Compound & Space group & System & Method & Remark & Result & experiment \\
\hline
FeNi2Cu & P4/mmm & - & DFT (r2SCAN) & - & mean atomic volume 11.1 Å3/atom & - \\
B$_5$CN$_4$ & No. 51 & (101) slab & DFT (PBEsol) & - & surface energy 3.31 J/m^2 & - \\
neodymium oxide (Nd$_2$O$_3$) & No. 164 & F$_{i}$ & the study of a defect (r²SCAN, against HSE06's band edges) & - & mid-gap defect formation energy in the most favourable chemical-potential limit 0.48 eV; F_i formation energy (E$_F$ at midgap, elemental F reference) -3.32 eV & - \\
Be$_3$GePN$_5$ & No. 5 & - & DFT (r2SCAN) & - & modulus of rigidity 175 GPa; E-modulus 417 GPa & - \\
Nb2C & Pnnm & - & DFT (r2SCAN) & - & density ρ 7.82 g/cm3; formation energy ΔE$_{cp}$ relative to the most competing phases 11 meV/atom; cohesive energy of the solid 7.41 eV per atom; electronic density of states at the Fermi level N(E$_F$) 0.40 per eV per atom & Nb2C (Fe2N type, P63/mmc): density 7800 kg/m³, or 7.8 g/cm³; Nb2C (hexagonal, P63/mmc): cohesive energy 8.1 eV per atom (atomization energy from thermochemical data at 298 K) \\
Bi$_2$SF$_4$ & No. 63 & - & r²SCAN+rVV10 & - & magnetization M 0.00 μ_B/atom & - \\
La2PdPb6 & Fm-3m & - & DFT (r2SCAN) & - & magnetization M 0.00 μ_B/atom & - \\
TiO2 & Imma & (100) surface, on: cation & r²SCAN+U & - & cation-site H$_2$O adsorption energy -0.59 eV; cation-site NH$_3$ adsorption energy -0.74 eV; adsorption energy difference (H$_2$O minus NH$_3$) at a metal or metalloid cation site 0.15 eV & - \\
lithium magnesium gallium telluride (Li$_2$Mg$_5$Ga$_4$Te$_{12}$) & No. 7 & - & derived from HSE06, and from the study of doping limits (r²SCAN, against HSE06's band edges) & - & separation of the n-type and p-type Fermi-level pinning energies 0.69 eV & - \\
HgAuTeI & No. 51 & - & HSE06+D3 & - & calculated minimum direct energy gap 1.24 eV; calculated E$_{gap}$ with SO coupling 1.16 eV; density ρ 8.66 g/cm3; formation energy ΔE$_{cp}$ relative to the most competing phases 96 meV/atom & - \\
Cu$_3$PS$_4$ & No. 31 & - & DD-RSH-CAM with spin-orbit coupling & - & calculated band gap 2.58 eV & - \\
TlSe2 & I4/mcm & - & r²SCAN+rVV10 & - & magnetization M 0.00 μ_B/atom & - \\
yttrium iridium nitride (Y$_4$Ir$_2$N) & No. 227 & - & DFT (r2SCAN) & - & heat of formation -1.04 eV per atom & - \\
Mg4Rh7Ge6 & Im-3m & - & DFT (r2SCAN) & - & formation energy of the most stable exchange antisite pair 1.17 eV & - \\
tantalum molybdenum carbide (TaMoC) & No. 129 & - & revTPSS & - & heat of formation -0.47 eV per atom & - \\
HfSn3O8 & P2 & - & r²SCAN+rVV10 & - & density ρ 7.72 g/cm3; formation energy ΔE$_{cp}$ relative to the most competing phases 29 meV/atom; cohesive energy of the solid 5.73 eV per atom & - \\
Pd-Tl compound Pd$_5$Tl$_3$ & No. 15 & (20$\bar{1}$) slab & DFT (r2SCAN) & - & surface energy 1.03 J/m^2 & - \\
Re3Co & P63/mmc & (30-31) surface & DFT (r2SCAN) & - & electron work function 5.03 eV & - \\
tantalum palladium carbide (Ta$_4$Pd$_8$C) & No. 65 & - & DFT (r2SCAN) & - & heat of formation -0.33 eV per atom & - \\
Sb(N$_3$)$_3$ & No. 148 & - & r²SCAN+rVV10 & - & heat of formation 0.56 eV per atom & - \\
barium scandium iron antimonide (BaSc$_4$Fe$_2$Sb$_2$) & No. 123 & - & DFT (r2SCAN) & - & site magnetic moment (max.) 2.45 μB; magnetisation μ$_{0M}$ 0.00 T; magnitude of the spin polarisation of the Fermi-level density of states 0.00 %; energy of the lowest non-ferromagnetic order relative to the ferromagnetic state -26 meV per magnetic atom & - \\
Ba3AgCu2S3F3 & Pmmn & - & DFT (r2SCAN) & - & mean atomic volume 19.8 Å3/atom & - \\
calcium ruthenium nitride (Ca$_2$RuN$_2$) & No. 139 & - & DFT (r2SCAN) & - & incompressibility 88 GPa & - \\
cadmium zinc iodide (Cd$_2$Zn$_3$I$_8$) & No. 11 & - & DD-r²SCANH with spin-orbit coupling & - & calculated band gap 3.81 eV & - \\
Ta$_3$SbSe$_6$ & No. 182 & - & DFT (r2SCAN) & - & density ρ 8.22 g/cm3; formation energy ΔE$_{cp}$ relative to the most competing phases 105 meV/atom; cohesive energy of the solid 4.90 eV per atom; electronic density of states at the Fermi level N(E$_F$) 0.08 per eV per atom & - \\
SrNdGaO4 & Cmcm & - & rev-vdW-DF2 & 4f moments left out & magnetization M 0.00 μ_B/atom & - \\
lutetium silver copper oxide (Lu$_2$AgCuO$_4$) & No. 187 & - & DFT (r2SCAN) & - & mean atomic volume 15.2 Å3/atom & - \\
Cd$_6$ZnSb$_2$Te$_4$ & No. 5 & - & r²SCAN+rVV10 & - & density ρ 5.94 g/cm3; formation energy ΔE$_{cp}$ relative to the most competing phases 28 meV/atom; cohesive energy of the solid 2.26 eV per atom & - \\
EuSbO$_4$ & No. 14 & - & DFT (r2SCAN) & - & heat of formation -2.33 eV per atom & - \\
barium scandium indium telluride (BaSc$_6$In$_7$Te$_{14}$) & No. 148 & - & r²SCAN+rVV10 & - & mean atomic volume 31.1 Å3/atom & - \\
Ni-Cu-Zn compound NiCuZn$_2$ & No. 123 & - & DFT (r2SCAN) & - & mean atomic volume 12.0 Å3/atom & - \\
calcium yttrium aluminum oxide (CaYAlO$_4$) & No. 107 & - & DFT (r2SCAN) & - & modulus of rigidity 116 GPa; E-modulus 287 GPa & - \\